DFT results

formula & symmetry & case & theory & remark & result \\
\hline
Mn$_4$As$_6$S$_3$ & R3m & phosphorus-on-arsenic substitution (P$_{\mathrm{As}}$) (site 2 of 4), 1/12 substitution & GGA-PBEsol & doubtful: the average over energy may be far from the value at the Fermi level itself, and can even change the other way & average DOS within approximately ±0.4 eV of the Fermi level 0.273 states/eV per atom \\
ThRuSi$_3$ (thorium ruthenium silicide) & I4mm & - & HSE & - & average DOS within approximately ±0.4 eV of the Fermi level 0.282 states/eV per atom \\
intermetallic UAu$_2$Sn & R-3m & - & MS-B86bl & - & average DOS within approximately ±0.4 eV of the Fermi level 1.475 states/eV per atom; maximum spin magnetic moment on a single atom 2.215 Bohr magnetons \\
α-ferrous molybdate & C2/m & neutral oxygen vacancy (V$_{\mathrm{O}}$) (site 4 of 5), 24-atom supercell & r²SCAN & doubtful: the average over energy may be far from the value at the Fermi level itself, and can even change the other way & average DOS within approximately ±0.4 eV of the Fermi level 0.247 states/eV per atom \\
intermetallic CrCu$_7$ & Fm-3m & - & r²SCAN+rVV10 & - & average DOS within approximately ±0.4 eV of the Fermi level 0.324 states/eV per atom; spin polarization near the Fermi level -8.72 %; maximum spin magnetic moment on a single atom 3.534 Bohr magnetons \\
intermetallic Ta$_3$MoW$_2$Al$_2$ & I4mm & - & r²SCAN & - & average DOS within approximately ±0.4 eV of the Fermi level 0.655 states/eV per atom; shear modulus (VRH average) 82.80 GPa; Hill-averaged Young's modulus 219.8 GPa; E$_{mix}$ (ref. Ta$_2$WAl and Mo$_2$WAl, both P4/mmm) 18.39 meV atom⁻¹; ν (Hill average) 0.327; polycrystalline P-wave velocity 4.910 km/s \\
TiMoSiC$_3$ & P3m1 & neutral molybdenum-on-titanium antisite (Mo$_{\mathrm{Ti}}$) (site 1 of 2), 48-atom supercell & r²SCAN & - & average DOS within approximately ±0.4 eV of the Fermi level 0.337 states/eV per atom \\
Mn$_2$Rh$_3$Sb (manganese rhodium antimonide) & P-3m1 & vanadium-on-manganese substitution, 1/12 substitution & GGA-PBEsol & - & average DOS within approximately ±0.4 eV of the Fermi level 0.702 states/eV per atom; spin polarization near the Fermi level 1.68 %; total magnetization of the cell 53.09 Bohr magnetons; maximum spin magnetic moment on a single atom 3.829 Bohr magnetons \\
intermetallic TaNb$_2$ & Cmmm & neutral hydrogen in an interstitial position (H$_{\mathrm{i}}$), 24-atom supercell & TM & - & average DOS within approximately ±0.4 eV of the Fermi level 1.279 states/eV per atom \\
Ca$_2$Pt$_3$AlGe$_4$ (calcium platinum aluminum germanide) & P-4m2 & - & r²SCAN & - & average DOS within approximately ±0.4 eV of the Fermi level 0.385 states/eV per atom \\
BaZnAlSi$_2$ (barium zinc aluminum silicide) & I-4m2 & neutral aluminum vacancy (V$_{\mathrm{Al}}$), 25-atom supercell & HSE & - & average DOS within approximately ±0.4 eV of the Fermi level 0.242 states/eV per atom \\
intermetallic MgSn$_5$ & P-62m & neutral tin vacancy (V$_{\mathrm{Sn}}$) (next to 2 Mg and 10 Sn), 36-atom supercell & LDA & doubtful & average DOS within approximately ±0.4 eV of the Fermi level 0.497 states/eV per atom \\
intermetallic MnPdAl$_2$ & P4/mmm & neutral aluminum-on-manganese antisite (Al$_{\mathrm{Mn}}$), 32-atom supercell & AM05 & - & average DOS within approximately ±0.4 eV of the Fermi level 0.496 states/eV per atom; spin polarization near the Fermi level -18.26 %; total magnetization of the cell 15.81 Bohr magnetons; maximum spin magnetic moment on a single atom 2.450 Bohr magnetons \\
intermetallic Zr$_3$In$_2$Al & P4/mmm & - & GGA-PBEsol & - & average DOS within approximately ±0.4 eV of the Fermi level 0.707 states/eV per atom \\
Au2GaSn2 & Cmc21 & Cd substituting for Ga, 1 in 6 & GGA-PBEsol & - & average DOS within approximately ±0.4 eV of the Fermi level 0.319 states/eV per atom \\
intermetallic Pt$_3$Cu$_2$Al$_3$ & P4mm & - & r²SCAN & - & average DOS within approximately ±0.4 eV of the Fermi level 0.342 states/eV per atom \\